CrPt3S8 (space group C2/m) / r²SCAN+rVV10 / net magnetic moment μ 0.2 μB/atom
RbMnCl<sub>3</sub> (rubidium manganese trichloride) (space group P4/mbm), magnetic ordering: UUD / PBEsol+U / net magnetic moment μ 0.3 μB/atom
CoNi<sub>2</sub>Ga (space group P4/mmm) / r²SCAN+rVV10 / net magnetic moment μ 0.5 μB/atom
Y<sub>6</sub>FeAs<sub>2</sub> (space group P-62m) / DFT (r2SCAN) / net magnetic moment μ 0.3 μB/atom
Ti<sub>2</sub>CrIr<sub>2</sub>CuGa<sub>2</sub> (space group P-4m2), uniaxial [100] strain of +1.5% / vdW-DF / net magnetic moment μ 0.2 μB/atom
Sc<sub>6</sub>MnGeN (space group F-43m) / DFT-PBEsol / net magnetic moment μ 0.3 μB/atom
Hf<sub>3</sub>FeRh<sub>2</sub> (space group P4/mmm), +2.4% biaxial strain in (001), no Poisson relaxation / AM05 (remark: doubtful) / net magnetic moment μ 0.1 μB/atom
Fe<sub>3</sub>CoS<sub>6</sub> (space group R-3) / DFT-PBEsol / net magnetic moment μ 0.3 μB/atom
Y<sub>2</sub>CoNi<sub>4</sub>Si<sub>3</sub> (space group P-4m2), uniaxial [100] strain of +1% / DFT (r2SCAN) / net magnetic moment μ 0.2 μB/atom
FeRh<sub>2</sub>Ge (space group I4/mmm), ferromagnetic alignment / DFT (LDA) / net magnetic moment μ 0.9 μB/atom; vs experimental value: FeRh2Ge (L21 type, tetragonally distorted, I4/mmm): saturation moment per atom = 0.547 μB (77 K, in 3 kOe field, may be unsaturated)
AgRu (space group P4/mmm) / MS2 / net magnetic moment μ 0.6 μB/atom
Ca<sub>2</sub>CoAu<sub>3</sub> (space group C2/m) / DFT-PBEsol / net magnetic moment μ 0.0 μB/atom
CrTi<sub>2</sub>MoN<sub>4</sub> (space group R3m), lattice parameters set to CrTi<sub>2</sub>ZrN<sub>4</sub> values / DFT (r2SCAN) (remark: doubtful) / net magnetic moment μ 0.2 μB/atom
Ba2PrRuO6 (space group P4/mmm), +3% uniaxial strain along [100] / DFT-PBEsol (remark: doubtful) / net magnetic moment μ 0.3 μB/atom
Hf<sub>2</sub>Pt<sub>2</sub>Co<sub>2</sub>ZnGa (space group P-4m2), under 6 GPa / DFT-PBEsol / net magnetic moment μ 0.0 μB/atom
TaVPd4Ni2 (space group C222) / DFT-PBEsol / net magnetic moment μ 0.1 μB/atom